| Crystal | Space group | Functional | Volume [Å³ per atom] |
|---|---|---|---|
| CaMg2Au3 | P4/mmm | HSE12 | 19.7 |